Computed values

Sn3N4 [I-43d, cubic] by DFT-PBEsol (remark: doubtful) => hole eff. mass (directional harmonic avg.) 0.941 m0
AlScAs2 [P3m1, trigonal] by DFT-PBE (remark: doubtful) => hole eff. mass (directional harmonic avg.) 0.491 m0